Computed values

SrCr7O12 (space group Im-3)
functional: AM05
net magnetic moment: 1.00 μB/atom